Q: What does r2SCAN on r2SCAN+rVV10 geometries give for the reaction Si-O + H2S → Si-SH + H-O of one molecule with one Si-O bond in amorphous SiO2 network averaging 1/6 OH group per Si atom (model stoichiometry Si36O75H6) (at one 1.61 Å bond picked for a low transition state, with the attacked Si bonded to 4 O, and the leaving O to 2 Si at an angle of 140° to the bond) (remark: not checked against measurements; the glass is a bond-switching model)?
A: The energy of the pre-reaction complex relative to the gas-phase molecule and the bare glass is -0.19 eV.

Q: What does optB88-vdW//rev-vdW-DF2 give for the reaction Mo(CH2CHCH2)Cp(CO)2* → Mo(CH2CHCH2)Cp(CO)* + CO* on Mo(321) precovered with 6.6 CO per nm² (1.67 nm² cell) (remark: the same calculation in rev-vdW-DF2 missed its lab check on clean surfaces' barriers; an adsorbate's ring lies on the surface, and has nearly left its metal; the saddle has no imaginary mode on a rigid slab; the saddle is mainly another motion than the bond's breaking)?
A: The activation energy from the adsorbed reactant is 0.18 eV.